| Crystal | System | Functional | Remark | Result |
|---|---|---|---|---|
| water molecule taken up intact or as two OH groups by a loosely packed amorphous InGaZnO4 network of density 5.24 g/cm³ | at a site beside a void where it rests at charge 0 as two hydroxyls, with O bonded to Ga at 1.97 Å, Zn at 2.06 Å, In at 2.42 Å, and O bonded to Ga at 1.96 Å, Ga at 1.98 Å, Fermi level at the conduction band minimum, against water vapour | HSE06 (relaxed in HSE06) | a learned potential made the glass; not checked against measurements, and a related check on crystals missed; without dispersion; one site in one model | energy of formation for charge state 0 -1.13 eV |
| AlCl3 on amorphous SiO2 bearing 4.1 nm⁻² F | adsorbed as the whole molecule, 0.69 per square nanometre | CCSD(T)-corrected RPA+rSE//r²SCAN+rVV10 | not checked against measurements; one small patch, and a learned potential made the glass; counts from the monomer, though the vapour can be largely dimers; the surface is metastable, as it has a lower form | adsorption energy E_ads (negative = exothermic) -0.81 eV |